First-principles data

With rev-vdW-DF2, we obtain for Ru(acac) adsorbed on Ru/Si-terminated CsCl-type RuSi(110) (acac: acetylacetonate) a minimum adsorbate–surface Ru–Si distance of 2.27 Å, a shortest adsorbate-surface Ru-Ru bond length of 2.44 Å, a maximum C-C bond length within the adsorbate of 1.50 Å, a max. Ru-O bond length (adsorbate) of 2.06 Å and a max. C-O bond length (adsorbate) of 1.29 Å.